## OH-terminated m-HfO₂(1̄11) (terminal OH: 2.3 nm⁻², bridging OH: 2.3 nm⁻²), Hf atom (in C4H13HfN2O; bonded to O and 2 N, and to 2 O of the surface) of the adsorbed product of the step O-Hf(NMe2)3* + H2O → O-Hf(NMe2)2(OH)* + HNMe2 (earlier: Hf(NMe2)4 binds at O-H and loses NMe2 as HNMe2), coverage 0.76 per nm²
r²SCAN ΔSCF on r²SCAN+rVV10 geometries results
remark: its lab check passed, but had no case like this; its calibration, in a metal, may not carry over; the product may have lower forms; less sure for a transition metal in a compound
EB(Hf 4f7/2) (adsorbate-free surface E_vac = 0, calibrated to one experimental line): 20.94 eV